Calculated properties

r2SCAN+U predicts that Cr3Li5O8 [P1] has an energy of formation of -2.27 eV/atom.